r²SCAN with semicore states predicts that a Zn atom (bonded to 4 O at 1.91 to 2.02 Å) in amorphous InGaZnO4 (non-defective cell, melt-quench realization 3) (remark: such values missed their lab check; a learned potential made the glass) has a nuclear quadrupole coupling constant C_Q of ⁶⁷Zn of 13.6 MHz.
transition-state theory on r²SCAN+rVV10 gives the reaction [C2H3O2]* + Hf(NMe2)4 → NMe2* + [C2H3O2]Hf(NMe2)3 (Hf(NMe2)4 = tetrakis(dimethylamido)hafnium) at a full inhibitor layer of acetic acid (bound by AcOH + OH* → C2H3O2* + H2O; 3.4 per nm²) on OH-terminated amorphous SiO2 (4.1 OH nm⁻²) (A = 1.45 nm², P = 10 Pa) (remark: not checked against measurements; from a constrained structure, not a true saddle; one patch of a glass that a learned potential made; the slab has a lower form; with estimated vibrations) a base-10 logarithm of the per-site net rate in s⁻¹ at 150 °C, assuming no competing reactions of 4.0, a base-10 logarithm of the per-site net rate in s⁻¹ at 250 °C, assuming no competing reactions of 2.7 and a base-10 logarithm of the per-site net rate in s⁻¹ at 350 °C, assuming no competing reactions of 1.4.